{"formula": "tetragonal Co2NiSn", "sg": "P4/mmm, no. 123", "xc": "LDA", "remark": "without LO-TO splitting", "highest zone-center phonon frequency [cm-1]": 293}
{"formula": "rhombohedral Cd3Be2Se4Te", "sg": "R3m, no. 160", "case": "[0001] axis strained by +3%, remaining dimensions unchanged", "xc": "GGA-PBEsol", "energy relative to the unstrained cell [meV/atom]": 7.751, "uniaxial stress, positive in tension [GPa]": 3.293}
{"formula": "Zn5SeTe4", "sg": "I-4", "xc": "PBEsol+D3", "mean electron effective mass [m_e]": 0.09}
{"formula": "rhombohedral HfOI2", "sg": "R3m, no. 160", "xc": "PET-OMAD-S+D3(BJ) (machine-learned potential)", "volume [Å³/atom]": 22.2}